Simulation summary

| Compound | Symmetry | System | Theory | Remark | Result | experimental value |
|---|---|---|---|---|---|---|
| Pb6Mg2Te5SSe2 | P1 | - | DFT (PBEsol) | - | density 7.476 g/cm³; mean distance to the nearest neighbour 2.890 Å; lattice constant a 7.550 Å; lattice constant b 8.734 Å; lattice constant c 8.744 Å; mean distance from S to its 6 nearest neighbours 2.926 Å | - |
| Co8Rh5Ir3 | P3m1 | - | DFT (PBEsol) | - | bulk modulus 273 GPa | - |
| SnCuTi2 | P4/mmm | neutral Sn vacancy, 32-site supercell, all Δμ = 0 relative to the elemental phases | r²SCAN+SOC | - | formation energy 3.4 eV | - |
| Mn2AuC | P63/mmc | neutral C vacancy, 32-atom cell | PBEsol+DMFT | - | largest lasting moment of a d shell in the paramagnet 3.270 μB; largest instantaneous moment of a d shell 3.489 μB | - |
| AlPdCaSi2 (100) | I-4m2 | 8.1 Å thick | N12 | - | surface energy 1.4 J/m2 | - |
| hexagonal TiBaO3 | P6_3/mmc | P-on-O substitution (site 1 of 2), substitution level 1/18 | r2SCAN meta-GGA | doubtful: the moment doesn't fit the electron count, so bands are partly filled on this k-mesh | calculated gap between filled and empty levels 0.000 eV | - |
| Rb4BeP2 | R-3m | - | HSE06 hybrid DFT | - | formation energy -0.4 eV/atom | - |
| Magnéli phase Ti6O11 | P-1 | - | DFT (PBEsol) | doubtful | formation energy -3.1 eV/atom | formation enthalpy = -5248.1 kJ/mol (298 K) |
| Al2Ti2Ag3Co | C222 | - | PBEsol+DMFT | - | largest lasting moment of a d shell in the paramagnet 0.410 μB; largest instantaneous moment of a d shell 1.701 μB; mass enhancement of the quasiparticles 1.395 | - |
| Zr2ZnIn | I4/mmm | (100) surface, 10.8 Å film | PET-OMat-S (machine-learned potential) | - | surface energy 1.3 J/m2 | - |
| Mn2Sr2O5 | Pbam | Ti-on-Mn substitution, substitution level 1/8 | DFT (PBEsol) | not the ground state; doubtful: the moment doesn't fit the electron count, so bands are partly filled on this k-mesh | density of states within about 0.4 eV of the Fermi level 0.200 states/eV per atom; spin polarisation near the Fermi level -24.67 %; net spin moment of the cell 28.9 μB; largest spin moment on one atom 3.381 μB | - |
| CuPt2 | - | film, in (001) orientation,, with a thickness of about 11 Å | r²SCAN+SOC | - | calculated band gap 0.0 eV | - |
| Sc2Ni9Ga | P4/mmm | - | r²SCAN+rVV10 | - | density of states within about 0.4 eV of the Fermi level 0.610 states/eV per atom; spin polarisation near the Fermi level -54.24 %; largest spin moment on one atom 0.419 μB | - |
| NbTi4Ge3 | I4/mcm | - | r2SCAN meta-GGA | - | formation energy -0.7 eV/atom | - |
| Mg4Te3S | Cm | - | HSE06 hybrid DFT | - | calculated band gap 2.7 eV | - |
| RhCo4SrP2 | Immm | - | DFT (PBEsol) | - | longitudinal speed of sound in a polycrystal 5.973 km/s; transverse speed of sound in a polycrystal 3.367 km/s; elastic Debye temperature 468.7 K | - |
| Ca3Pt7Al2 | C2/m | - | DFT-LDA | - | density of states within about 0.4 eV of the Fermi level 0.428 states/eV per atom | - |
| Ga3PdSr2 | P-6m2 | neutral H interstitial defect, 24-site supercell, all Δμ = 0 relative to the elemental phases | HSE06 hybrid DFT | doubtful: it includes the strain energy of another functional's geometry | formation energy -0.3 eV | - |
| Zn2Cd3SSe4 | R3m | - | optPBE-vdW | doubtful: it includes the strain energy of another functional's geometry | formation energy -0.7 eV/atom | - |
| Cs4KCuO2Se | P4/mmm | Br substituting for Se, 1 in 4 | DFT (PBEsol) | - | substitution energy -0.1 eV | - |
| Cs2ZnSnTe2Se2 | C2 | - | HSE06 hybrid DFT | - | volume 37 Å³/atom | - |
| In2STe2 (100) | Imm2 | 8.7 Å thick | vdW-DF-cx | - | electron affinity 4.2 eV | - |
| CdCu2GeSe3Te | Cm | Bi-on-Te substitution, substitution level 1/4 | DFT (PBEsol) | doubtful | net spin moment of the cell 0.220 μB; largest spin moment on one atom 0.032 μB | - |
| CoAsO4 (110) | Imma | 6.0 Å thick | HSE06 hybrid DFT | - | mean distance to the nearest neighbour 1.788 Å; distance between the film's outermost nuclei 4.303 Å; shortest distance between two atoms 1.716 Å | - |
| Al2MgSe4 | I-4 | Sb-on-Se substitution, substitution level 1/20 | DFT (PBEsol) | - | substitution energy 2.6 eV | - |
| GaFeRuHf (110) | F-43m | 4.3 Å thick | HISS | - | magnetic moment 0.7 μB/atom | - |
| SrRu2O6 | P-31m | - | DFT-LDA | doubtful: it includes the strain energy of another functional's geometry | formation energy -1.9 eV/atom | - |
| BiCd2Ag3O6 (010) | C2/m | 5.1 Å thick | MACE-MPA-0 (machine-learned potential) | - | surface energy 0.5 J/m2 | - |
| SnGe2 | I4_1/amd | In-on-Sn substitution, substitution level 1/10 | N12 | doubtful: it includes the strain energy of another functional's geometry | substitution energy 0.5 eV | - |
| VTaB4 (11-20) | P6/mmm | 6.1 Å thick | r²SCAN+D3(BJ)-ATM+SOC | - | surface energy 3.1 J/m2 | - |
| Cu2GeS3 | Imm2 | Mn-on-Ge substitution, substitution level 1/5 | HISS | - | net spin moment of the cell 3.637 μB; largest spin moment on one atom 4.237 μB | - |
| AuCu3Rb4O8 | Cm | - | MACE-MPA-0 (machine-learned potential) | - | formation energy -1.1 eV/atom | - |